Simulation summary

Compound, System, Functional, Remark, Total electron ionization cross section at 10 eV [Å²], Total electron ionization cross section at 12 eV [Å²], Total electron ionization cross section at 15 eV [Å²], Total electron ionization cross section at 20 eV [Å²], Total electron ionization cross section at 30 eV [Å²], Total electron ionization cross section at 50 eV [Å²]
gaseous ZnBr, name: zinc monobromide, binary-encounter-Bethe (BEB) theory on Hartree-Fock orbitals with an ωB97M-V threshold, not checked against measurements, 0.170, 0.770, 2.17, 3.97, 5.95, 7.25
gaseous GeEt4, name: tetraethylgermane, binary-encounter-Bethe (BEB) theory on Hartree-Fock orbitals with an ωB97M-V threshold, not checked against measurements, 0.346, 1.37, 3.58, 9.49, 18.1, 25.0
gaseous SiH3(OPh), name: (phenoxy)silane, binary-encounter-Bethe (BEB) theory on Hartree-Fock orbitals with an ωB97M-V threshold, not checked against measurements, 0.369, 1.08, 2.57, 6.02, 11.5, 16.2
gaseous CoI(CO), name: carbonyliodocobalt, binary-encounter-Bethe (BEB) theory on Hartree-Fock orbitals with an ωB97M-V threshold, not checked against measurements; its ionization threshold is unsure; Hartree-Fock's electronic state may differ from DFT's, 0.102, 0.993, 2.59, 4.80, 7.78, 9.96
gaseous Ti(NH2)3(NMe2), name: triamido(dimethylamido)titanium, binary-encounter-Bethe (BEB) theory on Hartree-Fock orbitals with an ωB97M-V threshold, not checked against measurements; Hartree-Fock's electronic state may differ from DFT's, 0.344, 1.22, 2.95, 6.91, 12.8, 17.9
gaseous Ir(hfac)(CO)2, name: dicarbonyl(hexafluoroacetylacetonato)iridium, binary-encounter-Bethe (BEB) theory on Hartree-Fock orbitals with an ωB97M-V threshold, not checked against measurements; Hartree-Fock's electronic state may differ from DFT's, 0.141, 0.619, 1.89, 4.57, 11.8, 20.0
gaseous AlBr2, name: aluminium dibromide, binary-encounter-Bethe (BEB) theory on Hartree-Fock orbitals with an ωB97M-V threshold, not checked against measurements, 0.254, 0.685, 2.65, 5.68, 8.96, 10.9
gaseous CoCl2(NHMe2), name: dichloro(dimethylamine)cobalt, binary-encounter-Bethe (BEB) theory on Hartree-Fock orbitals with an ωB97M-V threshold, not checked against measurements; Hartree-Fock's electronic state may differ from DFT's, 0.0728, 0.493, 2.31, 5.77, 10.9, 15.5
gaseous NiI2, name: nickel diiodide, binary-encounter-Bethe (BEB) theory on Hartree-Fock orbitals with an ωB97M-V threshold, not checked against measurements; Hartree-Fock's electronic state may differ from DFT's, 0.120, 1.37, 4.04, 7.35, 10.9, 13.0
gaseous AsH2(NMe2), name: (dimethylamino)arsine, binary-encounter-Bethe (BEB) theory on Hartree-Fock orbitals with an ωB97M-V threshold, not checked against measurements, 0.248, 0.943, 2.19, 4.90, 8.82, 11.9
gaseous MnMe(CO)3, name: tricarbonyl(methyl)manganese, binary-encounter-Bethe (BEB) theory on Hartree-Fock orbitals with an ωB97M-V threshold, not checked against measurements; Hartree-Fock's electronic state may differ from DFT's; a ground state's spin is unsure, 0.257, 0.632, 1.45, 3.50, 7.78, 12.0
gaseous Te(SiMe3)F, name: fluoro(trimethylsilyl)tellurium, binary-encounter-Bethe (BEB) theory on Hartree-Fock orbitals with an ωB97M-V threshold, not checked against measurements, 0.551, 1.43, 3.04, 6.84, 12.3, 16.5
gaseous SiMe(NH2)3, name: triamino(methyl)silane, binary-encounter-Bethe (BEB) theory on Hartree-Fock orbitals with an ωB97M-V threshold, not checked against measurements, 0.116, 0.580, 1.77, 4.58, 8.90, 12.6
gaseous RuCpCl(CO), name: carbonylchloro(cyclopentadienyl)ruthenium, binary-encounter-Bethe (BEB) theory on Hartree-Fock orbitals with an ωB97M-V threshold, not checked against measurements; Hartree-Fock's electronic state may differ from DFT's, 0.321, 1.21, 3.31, 7.30, 13.6, 19.2
gaseous Al(tBu)Cl2, name: (tert-butyl)dichloroaluminium, binary-encounter-Bethe (BEB) theory on Hartree-Fock orbitals with an ωB97M-V threshold, not checked against measurements, 0.0565, 0.370, 1.95, 6.48, 12.9, 18.1
gaseous GeCl3(NHtBu), name: (tert-butylamino)trichlorogermane, binary-encounter-Bethe (BEB) theory on Hartree-Fock orbitals with an ωB97M-V threshold, not checked against measurements, 0.0706, 0.333, 2.04, 7.44, 15.4, 22.2
gaseous Al(OiPr), name: isopropoxoaluminium, binary-encounter-Bethe (BEB) theory on Hartree-Fock orbitals with an ωB97M-V threshold, not checked against measurements, 0.374, 1.01, 2.29, 5.01, 8.84, 11.9
gaseous WSF, name: fluorosulfidotungsten, binary-encounter-Bethe (BEB) theory on Hartree-Fock orbitals with an ωB97M-V threshold, not checked against measurements; Hartree-Fock's electronic state may differ from DFT's, 0.0746, 0.525, 1.98, 4.04, 6.75, 8.72
gaseous ZnCpMe, name: (cyclopentadienyl)(methyl)zinc, binary-encounter-Bethe (BEB) theory on Hartree-Fock orbitals with an ωB97M-V threshold, not checked against measurements, 0.521, 1.47, 2.93, 6.25, 11.2, 15.3
gaseous TaFCl3, name: trichlorofluorotantalum, binary-encounter-Bethe (BEB) theory on Hartree-Fock orbitals with an ωB97M-V threshold, not checked against measurements; Hartree-Fock's electronic state may differ from DFT's, 0.185, 0.363, 1.19, 4.31, 8.71, 12.4
gaseous HfCp2H2, name: bis(cyclopentadienyl)dihydridohafnium, binary-encounter-Bethe (BEB) theory on Hartree-Fock orbitals with an ωB97M-V threshold, not checked against measurements; Hartree-Fock's electronic state may differ from DFT's, 0.471, 2.38, 5.20, 10.7, 18.7, 25.1
gaseous CuEt, name: ethylcopper, binary-encounter-Bethe (BEB) theory on Hartree-Fock orbitals with an ωB97M-V threshold, not checked against measurements; Hartree-Fock's electronic state may differ from DFT's, 0.303, 0.646, 1.44, 3.13, 5.58, 7.87
gaseous Si(iPr)Cl2, name: dichloro(isopropyl)silicon, binary-encounter-Bethe (BEB) theory on Hartree-Fock orbitals with an ωB97M-V threshold, not checked against measurements, 0.277, 0.559, 1.99, 5.94, 11.5, 16.1
gaseous SiHFI, name: fluoroiodosilyl radical, binary-encounter-Bethe (BEB) theory on Hartree-Fock orbitals with an ωB97M-V threshold, not checked against measurements, 0.180, 0.834, 2.30, 4.39, 7.13, 8.94
gaseous Mn(OH)2, name: dihydroxomanganese, binary-encounter-Bethe (BEB) theory on Hartree-Fock orbitals with an ωB97M-V threshold, not checked against measurements; Hartree-Fock's electronic state may differ from DFT's, 0.00182, 0.0835, 0.702, 1.98, 4.01, 5.95
gaseous GaMe2(CH2SiMe3), name: dimethyl(trimethylsilylmethyl)gallium, binary-encounter-Bethe (BEB) theory on Hartree-Fock orbitals with an ωB97M-V threshold, not checked against measurements, 0.157, 0.780, 2.69, 8.34, 16.1, 22.3
gaseous RuH(PF3), name: hydrido(trifluorophosphine)ruthenium, binary-encounter-Bethe (BEB) theory on Hartree-Fock orbitals with an ωB97M-V threshold, not checked against measurements; Hartree-Fock's electronic state may differ from DFT's, 0.286, 0.906, 2.15, 4.08, 7.40, 10.5
gaseous tBuCHO, "name: 2,2-dimethylpropanal", binary-encounter-Bethe (BEB) theory on Hartree-Fock orbitals with an ωB97M-V threshold, not checked against measurements, 0.0339, 0.247, 0.929, 3.60, 8.09, 12.2
gaseous CoCl2(AsH3), name: (arsine)dichlorocobalt, binary-encounter-Bethe (BEB) theory on Hartree-Fock orbitals with an ωB97M-V threshold, not checked against measurements; Hartree-Fock's electronic state may differ from DFT's, 0.0274, 0.292, 2.01, 5.36, 9.71, 13.2
gaseous Fe(C2H4)(CO)4, name: tetracarbonyl(ethylene)iron, binary-encounter-Bethe (BEB) theory on Hartree-Fock orbitals with an ωB97M-V threshold, not checked against measurements; its ionization threshold is unsure; Hartree-Fock's electronic state may differ from DFT's, 0.244, 0.625, 1.45, 3.73, 9.17, 14.8
gaseous Co(SiCl3)(CO)4, name: tetracarbonyl(trichlorosilyl)cobalt, binary-encounter-Bethe (BEB) theory on Hartree-Fock orbitals with an ωB97M-V threshold, not checked against measurements; its ionization threshold is unsure; Hartree-Fock's electronic state may differ from DFT's, 0.168, 0.493, 2.06, 5.81, 13.0, 20.1
gaseous C6H6, name: benzene, binary-encounter-Bethe (BEB) theory on Hartree-Fock orbitals with an ωB97M-V threshold, not checked against measurements, 0.234, 0.933, 2.12, 4.63, 8.57, 12.0